strontium aluminum tin germanide Sr3Al2SnGe (Imm2) by SevenNet-0 (machine-learned potential) → formation energy -0.53 eV per atom
cadmium mercury zinc sulfide Cd2HgZn5S8 (Cm) by r²SCAN-L (remark: doubtful: it includes the strain energy of another functional's geometry) → formation energy -0.78 eV per atom
ZnInGeAs3 (Cm), point defect Ga_Zn, 1 of 6 replaced by r²SCAN+SOC (remark: doubtful: it includes the strain energy of another functional's geometry) → substitution energy 0.16 eV
Nb-Mn-Ru compound Nb6Mn5Ru (Immm), point defect V_Mn^× (site 1 of 3), 24-atom simulation cell by N12 → density of states within about 0.4 eV of the Fermi level 0.592 states/eV per atom
indium zirconium chloride In2ZrCl6 (C2/m) by r²SCAN → calculated smallest direct gap 3.061 eV
Heusler YCu2In (Fm-3m), (110) surface, 4.6 Å film by r²SCAN+SOC → work function 3.38 eV
hafnium tantalum selenide Hf3Ta2Se10 (C2/m), freestanding sheet, 2 ML by rVV10 → cleavage energy 0.45 J/m²
Mo-Ir compound MoIr2 (I41/amd) by rev-vdW-DF2 → density of states within about 0.4 eV of the Fermi level 0.740 states/eV per atom
zirconium niobium iron arsenide ZrNbFe2As2 (Pmn21) by PET-OMat-S (machine-learned potential) → bulk modulus 186 GPa
CsKSiH6 (F-43m), neutral K interstitial, 72-atom cell by HSE → largest spin moment on one atom 0.021 μB
ordered PbS0.5Se0.5, freestanding sheet by HSE06@PBE (remark: doubtful) → ionization potential 4.75 eV
NiAu4Cu5 (P4/mmm) by EAM (force field) → elastic constant C44 62.54 GPa, Poisson's ratio (Hill average) 0.380, longitudinal speed of sound in a polycrystal 3.454 km/s, transverse speed of sound in a polycrystal 1.518 km/s, elastic Debye temperature 212.1 K